Task: estimate the DFT-LDA result for a Mn substitutional on Ti in Ti₂NbSi₂ in No. 127 (1 in 12) (remark: doubtful: it includes the strain energy of another functional's geometry).
Answer: substitution energy 2.0 eV

Task: estimate the r2SCAN meta-GGA result for a (100)-oriented MgCuZn₂Se₄ surface in No. 121 (11.2 Å film).
Answer: E_vac − E_VBM 5.3 eV

Task: estimate the optB86b-vdW result for W2S3Te in Cm.
Answer: effective mass of electrons 0.51 mₑ

Q: What does vdW-DF2 give for a (100)-oriented MgAuZn₂ surface in No. 139 (6.0 Å film)?
A: The work function Φ is 3.8 eV.

Q: What does r2SCAN+SOC give for a (110)-oriented Zr₂AuAg surface in No. 123 (4.3 Å film)?
A: The average DOS within approximately ±0.2 eV of the Fermi level is 1.266 states/eV per atom.

Task: estimate the DFT (PBEsol) result for a Sn substitutional on Nb in NbS in No. 164 (1 in 18).
Answer: substitution energy 3.5 eV

Q: What does DFT (PBEsol) give for Mg₃Sc₅MnSi₆ in No. 38 (close pair)?
A: The average DOS within approximately ±0.4 eV of the Fermi level is 0.509 states/eV per atom, the spin polarization ratio near the Fermi energy is -2.15 %, the net spin magnetic moment per cell is 4.301 Bohr magnetons, the highest spin magnetic moment among all atomic sites is 2.450 Bohr magnetons and the pair binding energy (negative = bound) is -0.417 eV.

Q: What does r2SCAN meta-GGA give for Zr5ScFe4Cu2 in I4/mmm?
A: The calculated bandgap is 0.0 eV.